Calculated properties

crystal, symmetry, method, calculated minimum direct band gap (G0W0+SOC) [eV], calculated G0W0+SOC direct–fundamental gap difference [eV]
monoclinic O5V2, "C2/m, #12", G₀W₀@r2SCAN, 3.29, 0.14